DFT results

Q: What does r²SCAN give for a He_i center in NiPt3Si4 (#11)?
A: The binding energy of a single interstitial He atom is -2.94 eV, the effective volume of one added helium atom is 5.5 Å³ and the difference in total cell magnetic moment (with minus without one interstitial He atom) is 0.00 μ_B.

Q: What does r²SCAN give for a He_i center in D019 ZrNi3?
A: The binding energy of a single interstitial He atom is -4.06 eV, the effective volume of one added helium atom is 7.5 Å³ and the difference in total cell magnetic moment (with minus without one interstitial He atom) is 0.00 μ_B.

Task: estimate the r²SCAN result for a He_i center in Pt5Cu3 (#166) (remark: with a doubt in its output).
Answer: binding energy of a single interstitial He atom -2.77 eV

Task: estimate the r²SCAN result for a He_i center in Sc11Ge10 (#139).
Answer: binding energy of a single interstitial He atom -2.06 eV, effective volume of one added helium atom 9.6 Å³ and difference in total cell magnetic moment (with minus without one interstitial He atom) 0.00 μ_B

Q: What does r²SCAN give for interstitial He in Hf2ZrInN (Cmcm) (remark: in a cell of 20 atoms)?
A: The binding energy of a single interstitial He atom is -2.79 eV and the effective volume of one added helium atom is 5.6 Å³.

Q: What does r²SCAN give for a He_i center in ordered TiGe0.25Si0.75 (#11)?
A: The binding energy of a single interstitial He atom is -3.79 eV, the effective volume of one added helium atom is 7.3 Å³ and the difference in total cell magnetic moment (with minus without one interstitial He atom) is 0.00 μ_B.

Q: What does r²SCAN give for a He_i center in hexagonal perovskite Ba3CaRu2O9?
A: The binding energy of a single interstitial He atom is -1.06 eV, the effective volume of one added helium atom is 8.8 Å³ and the difference in total cell magnetic moment (with minus without one interstitial He atom) is 0.00 μ_B.

Q: What does r²SCAN give for interstitial He in Zr5O2N5 (C2/m)?
A: The binding energy of a single interstitial He atom is -2.18 eV, the effective volume of one added helium atom is 3.4 Å³ and the difference in total cell magnetic moment (with minus without one interstitial He atom) is 0.00 μ_B.

Task: estimate the r²SCAN result for a He_i center in cubic NiP2 (remark: in a cell of 24 atoms).
Answer: binding energy of a single interstitial He atom -3.21 eV and effective volume of one added helium atom 6.7 Å³

Q: What does r²SCAN give for a He_i center in NbV2C2 (#166)?
A: The binding energy of a single interstitial He atom is -3.42 eV, the effective volume of one added helium atom is 5.4 Å³ and the difference in total cell magnetic moment (with minus without one interstitial He atom) is 0.00 μ_B.

Q: What does r²SCAN give for a He_i center in Sc2ZnN (#63) (remark: in a cell of 16 atoms)?
A: The binding energy of a single interstitial He atom is -1.79 eV and the effective volume of one added helium atom is 4.8 Å³.

Task: estimate the r²SCAN result for a He_i center in NbPd4Pt4 (#139).
Answer: binding energy of a single interstitial He atom -3.79 eV, effective volume of one added helium atom 10.0 Å³ and difference in total cell magnetic moment (with minus without one interstitial He atom) 0.00 μ_B